First-principles data

RPBE run on Au2 Si2 Y1 (I4/mmm, no. 139) (remark: doubtful: it includes the strain energy of another functional's geometry) finished: enthalpy of formation = -0.53 eV/atom